RbCrP<sub>2</sub>Se<sub>3</sub>S<sub>4</sub> (C2) by r²SCAN+rVV10 → band centre from the valence band top (filled shells, Se 4p) -2.31 eV, electrons per atom (filled shells, S 3p) 4.6, band centre from the valence band top (filled shells, S 3p) -2.55 eV
CaIn<sub>2</sub>Te<sub>4</sub> (Cccm) by r²SCAN+rVV10 → band centre from the valence band top (filled shells, Te 5p) -1.97 eV
CsTlPb<sub>2</sub>Cl<sub>6</sub> (Amm2) by r²SCAN+rVV10 → band centre from the valence band top (filled shells, Pb 6s) -6.59 eV, electrons per atom (filled shells, Pb 6p) 1.3, electrons per atom (filled shells, Cl 3p) 5.5, band centre from the valence band top (filled shells, Cl 3p) -2.56 eV
SrPbMnCl<sub>6</sub> (P-31c) by r²SCAN+U+rVV10 → band centre from the valence band top (filled shells, Cl 3p) -2.11 eV
Cs<sub>2</sub>RbPaS<sub>4</sub> (P2/m) by r²SCAN+rVV10 → band centre from the valence band top (filled shells, Pa 5f) -0.96 eV, electrons per atom (filled shells, S 3p) 4.8, band centre from the valence band top (filled shells, S 3p) -1.37 eV
Rb2SnS3 (P-1) by r²SCAN+rVV10 → band centre from the valence band top (filled shells, S 3p) -1.17 eV
copper indium sulfide (Pna2<sub>1</sub>) by r2SCAN → band centre from the valence band top (filled shells, S 3p) -4.09 eV
Al<sub>2</sub>SbSe<sub>4</sub> (P4/nnc) by r²SCAN+rVV10 → band centre from the valence band top (filled shells, Se 4p) -2.35 eV
Rb<sub>2</sub>SnBr<sub>2</sub>Cl<sub>4</sub> (I4/mmm) by r²SCAN+rVV10 → band centre from the valence band top (filled shells, Br 4p) -1.11 eV, electrons per atom (filled shells, Cl 3p) 5.5, band centre from the valence band top (filled shells, Cl 3p) -1.63 eV
Cu<sub>4</sub>NiSi<sub>2</sub>S<sub>7</sub> (P1) by r2SCAN → band centre from the valence band top (filled shells, S 3p) -4.54 eV
AuSbI<sub>4</sub> (C2/c) by r²SCAN+rVV10 → band centre from the valence band top (filled shells, I 5p) -2.01 eV
TlCuFeBr<sub>5</sub> (C2/c) by r²SCAN+U+rVV10 → band centre from the valence band top (filled shells, Fe 3d) -4.29 eV, electrons per atom (filled shells, Br 4p) 5.5, band centre from the valence band top (filled shells, Br 4p) -2.32 eV
Rb<sub>4</sub>In<sub>2</sub>S<sub>5</sub> (P-1) by r²SCAN+rVV10 → band centre from the valence band top (filled shells, S 3p) -1.25 eV
K3PuSb2Te6 (C2/m) by r²SCAN+rVV10 → band centre from the valence band top (filled shells, Sb 5s) -8.31 eV, electrons per atom (filled shells, Sb 5p) 2.6, electrons per atom (filled shells, Te 5s) 1.8, band centre from the valence band top (filled shells, Te 5s) -10.40 eV, electrons per atom (filled shells, Te 5p) 4.6, band centre from the valence band top (filled shells, Te 5p) -1.81 eV
HgGe2I4 (R-3m) by r²SCAN+rVV10 → band centre from the valence band top (filled shells, I 5p) -2.32 eV
KYMnSe<sub>3</sub> (Cmcm) by r²SCAN+rVV10 → band centre from the valence band top (filled shells, Se 4p) -2.05 eV